{"compound": "trigonal LaRhSbO₆", "space_group": "P312", "method": "r2SCAN", "other spins edge below the valence band top [eV]": 0.24, "other spins edge above the conduction band bottom [eV]": 2.14}
{"compound": "cubic LuPu₂O₄", "space_group": "Fd3̄m", "method": "r2SCAN", "magnetisation [T]": 1.12, "spin polarisation at Fermi level [%]": 100}
{"compound": "trigonal AgCdMnCl₆", "space_group": "P3̄1c", "method": "HSE06", "theoretical band gap [eV]": 0.00}
{"compound": "monoclinic Mg₈IrGa₂", "space_group": "C2/m", "method": "r2SCAN", "elastic constant (C44) [GPa]": 44.3, "elastic constant (C55) [GPa]": 21.2, "elastic constant (C66) [GPa]": 25.6, "elastic constant (C15) [GPa]": -10.1, "elastic constant (C25) [GPa]": -1.6, "elastic constant (C35) [GPa]": 10.0}